Compound	Symmetry	Case	Theory	Remark	Formation energy [eV]
Ge4NiRu	R-3m	point defect Ge_{Ni}^0, 24-atom supercell, elemental reference states	r²SCAN	doubtful: it includes the strain energy of another functional's geometry	1.82
AlBN2	R3m	neutral Al-on-B antisite, 28-atom cell, from the pure elements	PET-OMat-S (machine-learned potential)	-	-1.30
ordered In0.5Ga0.5P0.5As0.5	R3m	point defect Va_{In}^0, 28-atom supercell, elemental reference states	SCAN	doubtful: it includes the strain energy of another functional's geometry	2.99
Co3InS2Sn	R-3m	point defect Co_{In}^0, 28-atom supercell, elemental reference states	GGA-PBE	doubtful: it includes the strain energy of another functional's geometry	2.37
ordered Ga0.5Al0.5As	P3m1	point defect Va_{As}^0 (site 5 of 6), 36-atom supercell, elemental reference states	PET-OMat-S+D3(BJ) (machine-learned potential)	-	2.99
rock-salt SrTe	Fm-3m	neutral Te vacancy, 32-atom cell, Te-rich	GGA-PBE	-	4.07
ordered Si0.5Ge0.5	P3m1	point defect Ge_{i}^0, 32-atom supercell, Ge-rich conditions	GGA-PBE	doubtful: it includes the strain energy of another functional's geometry	3.89
cubic scandium mononitride	-	point defect Va_{N}^0, 32-atom supercell, Sc-rich conditions	PET-OMAD-S (machine-learned potential)	-	-0.35
SnGe7Si4	P3m1	neutral Ge-on-Si antisite (site 1 of 4), 36-atom cell, from the pure elements	DFT-LDA	doubtful: it includes the strain energy of another functional's geometry	-0.12
ordered In0.75Ga0.25Sb0.25P0.75	R3m	point defect Va_{Ga}^0, 32-atom supercell, elemental reference states	r²SCAN	-	2.80
BiSb3SeTe5	Cm	point defect Va_{Sb}^0 (site 3 of 3), 30-atom supercell, elemental reference states	PBE+D3(BJ)	-	1.82
Li3Au	Fm-3m	neutral Au vacancy, 32-atom cell, Au-rich	GGA-PBEsol	-	1.75
InGaAs2	P3m1	neutral As-on-In antisite, 36-atom cell, from the pure elements	r²SCAN	doubtful: it includes the strain energy of another functional's geometry	1.81
Hf2N6NbZr3	P2/m	point defect Va_{N}^0 (next to 2 Hf, 2 Nb and 2 Zr), 24-atom supercell, elemental reference states	GGA-PBEsol	-	2.88
ZrMo2	I41/amd	neutral Mo vacancy, under -0.8% of biaxial strain in the (001) plane, 24-atom cell, Mo-rich	GGA-PBEsol	-	3.32
HfN3TiZr	I4mm	point defect Va_{Ti}^0, 30-atom supercell, elemental reference states	GGA-PBEsol	-	2.41